Relaxed structures from a DFT study of interstitial O near the interface of HfO2/SiO2 on Si(110)

They can include metastable forms and reference structures, such as a clean host or a free molecule. Learned potentials proposed many of the starting structures, and made any amorphous part.

A periodic cell (H4Hf34O131Si122, charge -2), relaxed in r2SCAN:
291
Lattice="10.8885 0 0 0 11.549 0 -0.6497 0.8591 35.8661" pbc="T T T"
Si 2.402 5.855 0.17
Si 6.714 7.97 0.248
Si 2.543 9.865 0.246
Si 6.754 3.955 0.326
Si 8.02 5.992 0.266
Si 1.178 7.909 0.316
Si 7.913 10.03 0.332
Si 1.223 0.229 0.538
Si 6.501 0.368 0.511
Si 8.1 2.047 0.501
Si 2.588 2.131 0.458
Si 1.11 3.939 0.524
Si 3.926 5.963 2.071
Si 5.307 7.907 2.171
Si 3.887 9.801 2.205
Si 5.35 4.066 2.252
Si 9.336 5.971 2.26
Si 10.722 7.911 2.278
Si 9.325 9.848 2.264
Si 5.187 0.203 2.39
Si 10.76 0.17 2.425
Si 9.427 2.097 2.404
Si 3.931 2.175 2.363
Si 10.697 4.049 2.433
Si 2.592 5.984 4.109
Si 6.637 0.184 4.245
Si 7.979 2.123 4.25
Si 6.651 4.071 4.212
Si 8.007 5.988 4.199
Si 1.192 7.89 4.204
Si 6.617 7.886 4.153
Si 2.57 9.796 4.177
Si 7.992 9.803 4.212
Si 1.239 0.185 4.283
Si 2.547 2.152 4.263
Si 1.21 4.086 4.298
Si 10.72 0.204 6.146
Si 5.285 4.061 6.131
Si 3.914 5.978 6.095
Si 9.355 5.989 6.135
Si 5.289 7.884 6.094
Si 10.736 7.888 6.146
Si 3.937 9.797 6.101
Si 9.365 9.813 6.14
Si 5.28 0.192 6.16
Si 3.93 2.133 6.166
Si 9.371 2.14 6.162
Si 10.731 4.074 6.217
Si 7.984 6.005 8.045
Si 2.591 9.796 8.022
Si 1.21 11.717 8.023
Si 6.671 0.206 8.064
Si 2.574 2.108 8.091
Si 8.01 2.148 8.094
Si 1.227 4.038 8.139
Si 6.644 4.068 8.059
Si 2.584 5.96 8.08
Si 1.234 7.894 8.052
Si 6.574 7.898 8.062
Si 7.979 9.789 8.062
Si 9.427 6.001 9.911
Si 5.139 8.052 9.949
Si 10.659 11.731 9.866
Si 3.917 2.144 10.044
Si 9.393 2.126 10.019
Si 5.296 4.057 9.992
Si 3.952 5.995 10.033
Si -0.119 7.926 9.982
Si 9.344 9.815 9.983
Si 5.344 11.779 9.988
Si -0.155 4.067 10.073
Si 3.692 10.096 10.135
O 2.593 11.442 10.277
Si 1.386 11.646 11.524
Si 6.682 7.888 11.713
Si 6.855 4.027 11.793
Si 8.077 6.009 11.796
Si 2.363 2.199 11.884
Si 1.214 7.781 11.939
Si 6.707 11.776 11.877
Si 8.125 2.076 12.005
Si 2.565 5.907 11.992
Si 8.042 9.809 11.962
Si 1.031 4.073 12.146
Si 2.502 9.677 12.241
Si 5.395 4.078 13.542
Si -0.071 11.746 13.531
Si 5.147 0.411 13.609
Si 3.84 2.334 13.615
Si 5.448 7.967 13.662
Si 4.097 5.991 13.802
Si 9.235 5.971 13.831
Si -0.126 7.752 13.819
Si 9.538 9.733 13.843
Si 4.158 9.857 13.845
Si 9.258 1.862 14.116
Si 10.435 3.979 14.136
O 1.253 11.893 14.605
H 5.857 0.72 14.86
H 8.218 6.123 14.911
O 6.486 8.261 14.921
O 3.318 2.768 15.174
O 5.67 3.955 15.229
O 0.819 7.763 15.223
O 3.533 5.479 15.318
O 8.818 9.383 15.329
O 8.245 1.497 15.433
O 4.12 9.655 15.511
O 0.267 4.231 15.66
Si 4.138 4.033 15.844
Si 7.318 9.221 15.901
O 6.848 10.768 16.118
Si 1.265 11.549 16.156
O 0.452 10.164 16.354
Si 7.6 0.579 16.605
Si 0.936 8.638 16.558
Si 3.482 9.935 16.926
O 2.717 11.362 16.853
O 0.519 1.135 16.994
Si -0.11 4.496 17.184
O 2.429 8.713 17.2
O 7.187 8.498 17.349
O 9.431 5.395 17.375
O 6.509 1.392 17.536
O 4.075 3.938 17.454
O -0.033 8.065 17.706
O 8.757 11.652 17.667
O 10.43 3.167 18.045
O 1.08 5.24 18.018
O 4.511 9.992 18.189
Si 0.478 1.909 18.375
Si 8.651 5.761 18.712
O 7.056 5.872 18.654
O 1.933 2.301 19.012
Si 6.496 1.789 19.105
Hf 6.841 7.939 19.148
O 8.976 7.34 19.169
Si 10.478 8.015 19.242
Hf 3.63 3.717 19.33
O 7.301 3.148 19.358
Hf 9.103 11.141 19.498
O -0.113 1.005 19.635
Si 1.248 5.552 19.616
O 4.758 7.908 19.671
Si 4.199 9.483 19.7
O 4.987 2.058 19.757
O 2.834 5.596 19.873
O 7.673 9.62 19.909
O 7.229 0.605 19.995
O 0.57 6.985 20.009
O 10.352 9.445 20
O 8.995 4.993 20.102
O 2.69 9.781 20.151
O 0.58 4.372 20.498
O 5.011 4.769 20.503
Hf 6.99 4.551 20.718
O 5.171 10.095 20.842
O 6.68 6.713 21.021
Hf 1.599 1.476 21.06
O 2.977 2.965 21.147
Hf 4.472 6.629 21.398
Hf 6.89 10.753 21.616
O 9.02 11.295 21.551
O 3.161 12.035 21.784
Hf 10.088 4.665 21.926
Hf 4.578 2.11 21.96
O 3.079 7.962 22.037
O 0.71 11.208 22.001
O 6.377 3.064 22.066
O 9.529 7.44 22.097
Hf 2.469 10.003 22.147
Hf 9.974 9.43 22.236
O 8.062 5.019 22.538
O 7.792 9.212 22.631
O 5.644 12.022 22.632
O 9.431 2.873 22.681
O 0.999 2.171 22.825
O 3.388 5.573 22.802
Hf 7.714 7.12 22.808
O 0.504 5.553 23.008
O 0.929 8.781 22.952
O 5.591 7.402 23.11
Hf 10.126 0.879 23.218
Hf 1.774 6.982 23.453
O 3.745 2.888 23.728
Hf 7.569 2.914 23.743
O 3.761 10.03 23.771
O 8.22 0.975 23.895
O 9.795 10.5 23.904
O 5.966 4.686 24.448
Hf 4 4.824 24.528
Hf 4.857 8.498 24.612
O 6.264 10.138 24.62
Hf 4.948 11.69 24.568
Hf 1.889 2.3 24.733
O 6.039 1.882 24.799
O 8.322 6.718 24.753
O 3.313 7.13 24.845
O 0.17 1.157 25.008
O 3.106 0.774 25.256
O 2.061 4.28 25.267
O 0.671 6.815 25.367
Hf 8.259 10.553 25.385
O 7.948 3.524 25.647
Hf 7.135 5.451 26.011
O 5.854 7.091 25.999
O 9.676 9.211 25.993
Hf 9.778 7.336 26.118
O 8.858 12.034 26.48
O 3.879 5.415 26.645
O 4.492 9.242 26.599
O 5.242 11.812 26.632
Hf 6.435 2.348 26.736
Hf 1.736 5.679 26.798
O 1.582 2.057 26.884
Hf -0.124 12.077 27.04
O 7.349 9.85 27.057
O 4.386 2.572 27.177
O 8.559 6.144 27.334
Hf 3.238 0.802 27.408
O 6.22 4.277 27.407
O 1.723 10.844 27.371
Hf 4.445 7.344 27.454
O 0.126 4.674 27.56
O 2.43 7.549 27.606
Hf 5.711 10.212 27.916
O -0.146 7.422 27.986
Hf 1.102 9.044 28.257
Hf 4.382 4.183 28.415
O 10.362 10.454 28.45
O 6.791 1.637 28.515
O -0.453 1.765 28.476
O 2.441 4.56 28.473
Hf 1.02 3.047 28.703
O 5.348 8.503 28.932
Hf 9.756 5.678 28.978
O 4.887 6.062 29.022
O 4.279 11.445 29.014
O 2.616 1.839 29.262
O 8.008 11.287 29.643
O 8.238 4.624 29.724
Si 9.478 10.631 29.808
Si 7.289 1.156 29.963
O 0.177 4.348 30.124
O 1.715 8.971 30.065
O 4.678 3.297 30.298
O 9.177 9.156 30.291
Hf 4.089 1.147 30.596
O 8.327 2.191 30.612
O 9.731 6.74 30.646
Hf 5.342 7.212 30.634
O -0.503 11.472 30.838
O 6.016 0.91 30.918
O 7.21 7.527 31.038
Si 8.159 3.739 31.068
Si 8.77 7.901 31.202
O 3.974 8.4 31.352
Si 2.378 8.473 31.479
O 0.408 2.301 31.594
Si 0.042 3.889 31.695
Si 5.176 4.036 31.711
O 4.812 5.585 31.7
O 6.775 3.895 31.875
O 1.794 7.014 31.864
Si -0.247 0.885 32.099
O 9.379 4.075 32.102
O 3.272 11.746 32.093
O 1.102 4.644 32.645
O 8.991 8.36 32.733
O 1.971 9.485 32.657
O 4.406 3.072 32.786
O 9.261 1.107 32.899
Si 2.259 11.006 33.125
O 0.841 11.764 33.063
Si 1.28 6.19 33.156
O -0.198 6.626 33.6
Si 9.579 7.687 34.067
Si 4.351 3.04 34.431
O 2.263 6.419 34.437
Si 8.966 1.155 34.489
O 2.738 10.942 34.674
O 8.418 6.888 34.849
O 8.141 2.494 34.893
O 2.806 3.055 34.898
O 5.121 4.396 34.9
H 5.173 8.802 34.911
O 8.2 11.329 34.888
O 5.04 1.673 34.971
O -0.616 8.834 34.967
O -0.482 1.278 35.167
H -0.474 4.63 35.239

A periodic cell (H4Hf34O131Si122), relaxed in r2SCAN:
291
Lattice="10.8885 0 0 0 11.549 0 -0.6497 0.8591 35.8661" pbc="T T T"
Si 2.363 5.857 0.145
Si 7.988 5.997 0.234
Si 6.675 7.971 0.237
Si 2.514 9.868 0.215
Si 6.723 3.961 0.306
Si 1.148 7.914 0.29
Si 7.868 10.032 0.317
Si 2.545 2.134 0.43
Si 1.191 0.228 0.516
Si 6.465 0.374 0.509
Si 8.067 2.05 0.48
Si 1.069 3.943 0.506
Si 3.884 5.966 2.052
Si 5.305 4.071 2.227
Si 9.299 5.973 2.237
Si 5.267 7.906 2.161
Si 10.686 7.91 2.247
Si 3.855 9.805 2.174
Si 9.293 9.85 2.246
Si 3.89 2.18 2.339
Si 5.146 0.209 2.388
Si 10.727 0.174 2.406
Si 9.398 2.102 2.383
Si 10.664 4.054 2.419
Si 2.564 5.986 4.094
Si 6.579 7.889 4.144
Si 2.523 9.796 4.127
Si 6.601 0.19 4.237
Si 7.927 2.138 4.211
Si 2.518 2.161 4.244
Si 6.599 4.075 4.179
Si 7.957 5.982 4.167
Si 1.151 7.885 4.17
Si 7.948 9.808 4.184
Si 1.208 0.195 4.259
Si 1.177 4.09 4.283
Si 3.903 9.813 6.032
Si 10.612 0.239 6.063
Si 3.916 2.138 6.138
Si 9.296 2.17 6.13
Si 5.273 4.063 6.124
Si 3.897 5.978 6.077
Si 9.297 5.963 6.1
Si 5.256 7.894 6.093
Si 10.652 7.864 6.074
Si 9.312 9.813 6.112
Si 5.254 0.197 6.161
Si 10.705 4.072 6.207
Si 2.33 9.835 7.764
Si 1.102 0.257 7.904
Si 7.984 5.995 8.049
Si 1.131 7.852 7.962
Si 6.599 7.905 8.036
Si 6.622 0.197 8.093
Si 2.567 2.111 8.059
Si 7.995 2.128 8.106
Si 1.219 4.049 8.13
Si 6.634 4.055 8.06
Si 2.575 5.977 8.053
Si 7.977 9.813 8.068
O 3.016 9.952 9.229
Si 9.44 6.013 9.913
Si -0.156 11.718 9.861
Si 3.904 2.117 10.026
Si 9.432 2.12 10.016
Si 5.306 4.028 10.003
Si 3.924 5.947 10.035
Si -0.104 7.942 9.965
Si 5.324 7.86 10.021
Si 9.365 9.825 9.982
Si 5.381 0.247 10.099
Si -0.143 4.08 10.066
Si 4.128 9.841 10.404
Si 6.873 4.032 11.813
Si 8.149 5.984 11.832
Si 6.783 7.864 11.825
Si 1.177 11.716 11.757
Si 2.388 2.171 11.855
Si 1.296 7.889 11.889
Si 8.184 2.106 12.02
Si 2.573 5.947 11.999
Si 8.091 9.831 11.981
Si 6.771 11.816 11.965
Si 1.054 4.075 12.128
Si 2.58 9.85 12.206
Si 5.393 4.104 13.543
Si 3.848 2.349 13.605
Si 5.207 0.474 13.686
Si 5.444 8.002 13.709
Si -0.085 11.727 13.711
Si 4.099 6.018 13.816
Si 9.341 5.995 13.838
Si -0.012 7.783 13.812
Si 9.559 9.69 13.88
Si 4.186 9.939 13.893
Si 9.285 1.923 14.148
Si 10.508 3.999 14.186
O 1.28 11.89 14.685
H 8.342 6.214 14.922
H 5.842 0.833 14.96
O 6.465 8.287 14.967
O 3.291 2.796 15.132
O 5.646 3.954 15.216
O 0.917 7.8 15.211
O 3.525 5.489 15.305
O 8.831 9.333 15.328
O 8.292 1.496 15.425
O 4.085 9.705 15.526
O 0.329 4.245 15.686
Si 4.116 4.039 15.854
Si 7.334 9.228 15.946
O 6.896 10.791 16.072
Si 1.293 11.547 16.252
O 0.487 10.152 16.385
Si 7.645 0.584 16.628
Si 0.988 8.628 16.593
O 2.742 11.374 16.936
O 0.517 1.14 17.029
Si 3.514 9.947 16.988
Si -0.081 4.512 17.217
O 2.477 8.711 17.233
O 4.055 3.926 17.445
O 9.453 5.402 17.363
O 7.216 8.525 17.381
O 6.553 1.399 17.536
O 0.006 8.028 17.701
O 8.803 11.636 17.656
O 10.443 3.176 18.047
O 1.108 5.259 18.03
O 4.573 9.995 18.208
Si 0.488 1.926 18.416
O 7.083 5.888 18.639
Si 8.675 5.766 18.712
O 1.95 2.306 19.021
Si 6.526 1.792 19.12
O 9.012 7.341 19.166
Hf 6.872 7.937 19.2
Si 10.512 8.012 19.251
O 7.332 3.152 19.353
Hf 3.666 3.719 19.36
Hf 9.123 11.131 19.517
Si 1.281 5.557 19.637
O -0.106 1.018 19.658
O 4.792 7.912 19.682
Si 4.251 9.489 19.732
O 5.015 2.06 19.753
O 2.867 5.595 19.879
O 7.717 9.617 19.933
O 7.257 0.599 19.994
O 0.611 6.995 20.02
O 10.395 9.453 19.981
O 9.023 4.991 20.093
O 2.741 9.804 20.158
O 0.605 4.371 20.497
O 5.047 4.777 20.502
Hf 7.022 4.549 20.727
O 5.231 10.091 20.864
O 6.723 6.718 21.019
Hf 1.626 1.47 21.082
O 3.008 2.968 21.149
Hf 4.501 6.634 21.426
O 9.054 11.294 21.554
Hf 6.932 10.769 21.664
O 3.19 12.04 21.805
Hf 10.113 4.658 21.936
Hf 4.602 2.118 21.993
O 3.105 7.966 22.035
O 0.739 11.208 22.005
O 6.406 3.065 22.064
O 9.561 7.447 22.093
Hf 10.012 9.434 22.249
Hf 2.5 10.004 22.165
O 8.092 5.024 22.535
O 5.664 12.028 22.644
O 9.454 2.873 22.693
O 7.83 9.216 22.652
O 1.023 2.177 22.83
O 3.413 5.572 22.806
Hf 7.752 7.122 22.82
O 0.53 5.549 23.008
O 0.96 8.783 22.961
O 5.624 7.401 23.11
Hf 10.151 0.883 23.231
Hf 1.796 6.98 23.463
O 3.766 2.894 23.737
Hf 7.589 2.907 23.754
O 3.785 10.025 23.782
O 8.23 0.961 23.871
O 9.829 10.502 23.91
O 5.989 4.682 24.448
Hf 4.023 4.836 24.545
Hf 4.89 8.495 24.624
O 6.289 10.136 24.614
Hf 4.966 11.686 24.584
Hf 1.909 2.306 24.748
O 6.058 1.879 24.801
O 8.349 6.714 24.756
O 3.344 7.125 24.842
O 0.185 1.17 25.014
O 3.123 0.774 25.26
O 2.083 4.286 25.276
O 0.696 6.816 25.365
Hf 8.28 10.54 25.391
O 7.968 3.517 25.652
Hf 7.156 5.446 26.017
O 5.874 7.085 26.002
O 9.705 9.207 25.998
Hf 9.802 7.332 26.123
O 8.869 12.032 26.474
O 4.522 9.242 26.603
O 5.266 11.81 26.641
Hf 6.449 2.345 26.743
O 3.894 5.42 26.654
Hf 1.749 5.685 26.812
O 1.597 2.055 26.887
Hf -0.112 12.075 27.044
O 7.369 9.835 27.056
O 4.397 2.571 27.173
O 8.577 6.143 27.338
Hf 3.252 0.798 27.412
O 6.234 4.276 27.406
O 1.734 10.844 27.372
Hf 4.467 7.345 27.462
O 0.139 4.668 27.563
O 2.453 7.556 27.608
Hf 5.74 10.211 27.928
O -0.116 7.405 27.985
Hf 1.116 9.044 28.254
Hf 4.393 4.18 28.413
O 10.369 10.45 28.448
O 6.786 1.646 28.529
O -0.438 1.757 28.484
O 2.454 4.562 28.481
Hf 1.033 3.045 28.697
O 5.363 8.504 28.945
Hf 9.767 5.667 28.979
O 4.9 6.058 29.028
O 4.29 11.438 29.017
O 2.628 1.835 29.262
O 8.003 11.285 29.632
O 8.244 4.621 29.728
Si 9.47 10.62 29.796
Si 7.289 1.155 29.971
O 0.182 4.33 30.131
O 1.717 8.975 30.068
O 4.683 3.289 30.297
O 9.15 9.142 30.261
Hf 4.093 1.139 30.591
O 8.331 2.186 30.621
O 9.746 6.735 30.648
Hf 5.343 7.207 30.639
O -0.516 11.448 30.846
O 6.019 0.905 30.931
O 7.212 7.496 31.05
Si 8.157 3.736 31.069
Si 8.768 7.889 31.183
O 3.972 8.392 31.366
Si 2.377 8.471 31.477
O 0.399 2.287 31.62
Si 0.035 3.875 31.698
Si 5.176 4.034 31.703
O 4.804 5.58 31.709
O 6.773 3.891 31.881
O 1.782 7.014 31.865
Si -0.263 0.869 32.097
O 9.375 4.069 32.111
O 3.251 11.753 32.094
O 1.086 4.638 32.659
O 8.995 8.367 32.713
O 1.965 9.477 32.664
O 4.397 3.07 32.783
O 9.236 1.089 32.892
Si 1.267 6.186 33.146
Si 2.241 11.004 33.111
O 0.812 11.748 33.084
O -0.201 6.63 33.628
Si 9.562 7.693 34.045
Si 4.317 3.044 34.414
O 2.251 6.411 34.439
Si 8.922 1.149 34.467
O 2.724 10.944 34.669
O 8.392 6.901 34.834
O 8.094 2.488 34.878
O 2.771 3.063 34.887
O 5.08 4.4 34.904
H 5.114 8.807 34.918
O 8.151 11.326 34.881
O 4.993 1.68 34.987
O 10.231 8.846 34.965
O -0.542 1.277 35.181
H -0.536 4.63 35.241

A periodic cell (H4Hf34O131Si122), relaxed in r2SCAN:
291
Lattice="10.8885 0 0 0 11.549 0 -0.6497 0.8591 35.8661" pbc="T T T"
Si 2.428 5.847 0.138
Si 8.044 5.984 0.238
Si 6.742 7.963 0.212
Si 2.564 9.858 0.225
Si 6.78 3.949 0.31
Si 1.204 7.901 0.299
Si 7.936 10.023 0.304
Si 2.608 2.125 0.44
Si 1.25 0.22 0.535
Si 6.526 0.36 0.483
Si 8.123 2.04 0.484
Si 1.133 3.933 0.496
Si 3.958 5.957 2.043
Si 5.337 7.9 2.133
Si 5.382 4.061 2.239
Si 9.362 5.967 2.236
Si 3.917 9.791 2.183
Si 9.357 9.84 2.239
Si 3.965 2.17 2.339
Si 10.751 7.902 2.263
Si 5.211 0.195 2.357
Si 10.788 0.161 2.427
Si 9.462 2.092 2.382
Si 10.725 4.046 2.405
Si 2.629 5.98 4.076
Si 6.647 7.882 4.112
Si 6.672 0.179 4.194
Si 2.58 2.146 4.231
Si 8.015 2.115 4.224
Si 6.686 4.064 4.196
Si 8.038 5.984 4.175
Si 1.223 7.88 4.186
Si 2.6 9.785 4.152
Si 8.023 9.798 4.18
Si 1.279 0.177 4.277
Si 1.254 4.08 4.256
Si 5.313 7.877 6.044
Si 5.314 0.198 6.098
Si 10.757 0.19 6.138
Si 3.958 2.129 6.13
Si 9.419 2.139 6.13
Si 5.312 4.054 6.109
Si 3.938 5.97 6.066
Si 9.412 5.966 6.093
Si 10.776 7.883 6.132
Si 3.972 9.806 6.07
Si 9.402 9.804 6.11
Si -0.107 4.062 6.168
Si 6.706 7.85 7.927
Si 6.731 0.234 7.967
Si 6.657 4.045 8.043
Si 8.053 5.947 7.997
Si 2.598 5.957 8.043
Si 2.609 9.816 7.996
Si 8.022 9.803 8.026
Si 1.247 11.736 8.025
Si 2.591 2.127 8.052
Si 8.068 2.156 8.058
Si 1.225 4.045 8.12
Si 1.251 7.896 8.059
Si 5.356 7.826 9.819
Si 4.162 9.824 9.762
Si 5.383 0.257 9.856
Si 9.423 5.99 9.906
Si 10.708 11.709 9.871
Si 3.904 2.118 10.003
Si 9.417 2.113 10.012
Si 5.306 4.024 9.991
Si 3.927 5.944 10.007
Si -0.128 7.915 9.973
Si 9.353 9.804 9.975
Si -0.148 4.066 10.064
O 3.528 9.838 11.267
Si 6.675 7.883 11.747
Si 6.845 4.018 11.798
Si 8.074 6.002 11.798
Si 1.042 11.759 11.818
Si 6.657 11.75 11.82
Si 2.369 2.15 11.853
Si 8.03 9.81 11.947
Si 8.089 2.049 11.975
Si 2.556 5.956 11.99
Si 1.148 7.817 11.956
Si 1.045 4.07 12.121
Si 2.287 9.83 12.343
Si 5.37 4.077 13.536
Si 5.119 0.396 13.563
Si 3.831 2.32 13.602
Si 5.342 8.008 13.656
Si 4.075 5.987 13.809
Si 9.208 5.963 13.844
Si -0.209 11.749 13.75
Si -0.15 7.736 13.865
Si 9.469 9.686 13.888
Si 4.038 9.908 13.928
Si 9.159 1.921 14.139
Si 10.429 3.988 14.156
O 1.17 0.379 14.701
H 5.907 0.674 14.766
H 8.172 6.103 14.906
O 6.418 8.352 14.858
O 3.278 2.757 15.132
O 5.622 3.933 15.211
O 0.821 7.769 15.235
O 3.492 5.454 15.295
O 8.747 9.365 15.347
O 8.182 1.526 15.436
O 4.127 9.736 15.571
O 0.236 4.229 15.667
Si 4.092 4.01 15.851
Si 7.233 9.246 15.924
O 6.816 10.808 16.115
Si 1.223 11.551 16.259
O 0.431 10.146 16.369
Si 7.568 0.603 16.648
Si 0.934 8.626 16.594
O 2.683 11.378 16.916
Si 3.471 9.963 16.998
O 0.452 1.122 17.067
Si -0.153 4.51 17.201
O 2.436 8.717 17.202
O 7.079 8.493 17.334
O 4.022 3.909 17.443
O 9.384 5.406 17.351
O 6.475 1.417 17.553
O -0.033 8.045 17.722
O 8.742 11.674 17.667
O 10.382 3.18 18.044
O 1.035 5.263 18.011
O 4.503 10.024 18.239
Si 0.43 1.938 18.435
O 7.023 5.891 18.639
Si 8.615 5.777 18.703
O 1.897 2.319 19.028
Si 6.472 1.807 19.134
O 8.946 7.36 19.144
Hf 6.805 7.945 19.178
Si 10.451 8.018 19.262
O 7.286 3.163 19.36
Hf 3.617 3.732 19.361
Hf 9.069 11.148 19.523
Si 1.218 5.553 19.619
O -0.163 1.039 19.683
O 4.733 7.921 19.685
O 4.966 2.074 19.772
Si 4.185 9.495 19.752
O 2.804 5.594 19.856
O 7.645 9.634 19.898
O 7.203 0.612 20.005
O 0.54 6.984 20.022
O 10.332 9.458 19.994
O 8.974 5.013 20.088
O 2.674 9.808 20.174
O 0.55 4.366 20.487
O 4.997 4.799 20.501
Hf 6.974 4.566 20.726
O 5.161 10.088 20.893
O 6.678 6.737 21.017
Hf 1.584 1.486 21.092
O 2.965 2.981 21.154
Hf 4.47 6.653 21.439
O 9.001 11.3 21.557
Hf 6.879 10.768 21.657
O 3.149 12.053 21.816
Hf 10.073 4.679 21.93
Hf 4.562 2.131 21.996
O 3.073 7.982 22.048
O 0.695 11.22 22.016
O 6.362 3.085 22.068
O 9.527 7.453 22.092
Hf 2.46 10.02 22.183
Hf 9.972 9.445 22.252
O 8.051 5.037 22.532
O 7.79 9.218 22.63
O 5.636 12.043 22.646
O 9.421 2.89 22.689
O 0.99 2.191 22.842
O 3.382 5.584 22.808
Hf 7.717 7.132 22.819
O 0.501 5.559 23.001
O 0.922 8.793 22.971
O 5.591 7.411 23.117
Hf 10.117 0.899 23.242
Hf 1.764 6.988 23.468
O 3.737 2.912 23.741
Hf 7.556 2.93 23.753
O 3.756 10.04 23.796
O 8.207 0.99 23.897
O 9.781 10.514 23.912
O 5.968 4.699 24.454
Hf 4.002 4.852 24.549
Hf 4.861 8.509 24.631
O 6.27 10.147 24.618
Hf 4.948 11.701 24.589
O 6.031 1.899 24.808
Hf 1.887 2.32 24.753
O 8.329 6.733 24.756
O 3.32 7.132 24.846
O 0.167 1.173 25.021
O 3.109 0.792 25.266
O 2.064 4.301 25.282
O 0.675 6.827 25.368
Hf 8.259 10.56 25.409
O 7.951 3.536 25.65
Hf 7.142 5.462 26.021
O 5.858 7.1 26.005
O 9.689 9.228 26.005
Hf 9.784 7.352 26.125
O 8.857 12.049 26.492
O 4.502 9.251 26.611
O 5.252 11.82 26.643
Hf 6.444 2.359 26.748
O 3.884 5.43 26.659
Hf 1.735 5.697 26.817
O 1.585 2.068 26.894
O 7.355 9.849 27.072
Hf -0.121 12.086 27.053
O 4.394 2.582 27.184
O 8.566 6.159 27.341
Hf 3.244 0.815 27.418
O 6.227 4.289 27.413
O 1.731 10.856 27.377
Hf 4.457 7.352 27.47
O 0.129 4.678 27.568
O 2.445 7.565 27.611
Hf 5.718 10.221 27.931
O -0.123 7.421 27.985
Hf 1.117 9.057 28.259
Hf 4.385 4.194 28.419
O 6.8 1.649 28.527
O -0.441 1.766 28.496
O 2.445 4.576 28.484
O 10.372 10.459 28.454
Hf 1.029 3.056 28.708
O 5.359 8.512 28.948
Hf 9.765 5.686 28.98
O 4.897 6.07 29.037
O 4.288 11.454 29.023
O 2.632 1.855 29.268
O 8.25 4.637 29.737
O 8.028 11.302 29.655
Si 9.492 10.637 29.814
Si 7.305 1.169 29.972
O 0.187 4.357 30.13
O 1.737 8.99 30.068
O 4.7 3.308 30.299
O 9.182 9.162 30.294
Hf 4.108 1.159 30.596
O 8.343 2.202 30.626
Hf 5.357 7.223 30.643
O 9.752 6.747 30.654
O -0.472 11.462 30.848
O 6.032 0.921 30.929
Si 8.175 3.75 31.078
O 7.225 7.527 31.057
Si 8.785 7.904 31.2
O 3.995 8.415 31.372
Si 2.399 8.488 31.476
O 0.433 2.307 31.597
Si 0.058 3.893 31.695
Si 5.197 4.05 31.705
O 4.823 5.596 31.716
O 6.793 3.908 31.892
O 1.816 7.023 31.857
Si -0.215 0.889 32.093
O 9.399 4.078 32.117
O 3.292 11.755 32.1
O 1.121 4.645 32.649
O 9.017 8.365 32.735
O 1.98 9.49 32.664
O 4.423 3.079 32.78
O 9.293 1.113 32.897
Si 1.313 6.192 33.138
Si 2.279 11.012 33.117
O 0.863 11.779 33.085
O -0.151 6.638 33.625
Si 9.606 7.687 34.056
Si 4.37 3.036 34.412
O 2.304 6.41 34.427
Si 8.986 1.153 34.473
O 2.765 10.94 34.673
O 8.451 6.872 34.841
O 8.157 2.491 34.882
O 2.827 3.043 34.893
O 5.131 4.389 34.911
H 5.192 8.798 34.885
O 8.218 11.323 34.87
O 5.062 1.67 34.958
O -0.615 8.833 34.986
O -0.485 1.274 35.202
H -0.461 4.616 35.223
